First-principles data

* amorphous oxide of In and Ga in the atomic ratio 1:2, Ga atom (bonded to 5 O; 3.81 Å from the defect) at an O vacancy holding two H (charge +2; as one H on metal and a hydroxyl; the missing O was bonded to 2 In and 1 Ga; nearest metals Ga at 1.9 Å, In at 2.7 Å, Ga at 3.0 Å, Ga at 3.2 Å and In at 3.4 Å): LAK on r²SCAN geometries (remark: such values missed their lab check; a learned potential made the glass) quadrupole coupling C_Q of ⁷¹Ga 16.3 MHz